DFT results

GGA-PBEsol predicts that a S atom occupying a P lattice site (SP) in Ba1 Fe1 Mn1 P2 (I-4m2, no. 119) (1 out of 10) has a lattice parameter a of 3.789 angstrom, a c lattice constant of 12.08 angstrom, an average bond length at the dopant site (4 nearest neighbors) of 2.166 angstrom and a change in cell volume per atom of -0.577 %. HSE predicts that a neutral Sr vacancy (VSr) (next to 4 Ba, 6 Ca and 2 Sr) in Ba3 Ca8 Sr3 (P-1, no. 2) (28-atom supercell) has a density of states within about 0.4 eV of the Fermi energy of 1.062 states/eV per atom. r²SCAN gives a neutral S vacancy (VS) (2-fold site) in As1 Cu1 S4 Sn1 (Imma, no. 74) (28-atom supercell) an average outward breathing displacement of the defect's nearest neighbours of 0.537 angstrom and a greatest distance moved by any host atom of 0.538 angstrom. HSE predicts that a Ni atom occupying a Sn lattice site (NiSn) in Cu3 Sn1 (P6_3/mmc, no. 194) (1 out of 6) (remark: doubtful) has a substitutional energy of 0.97 eV.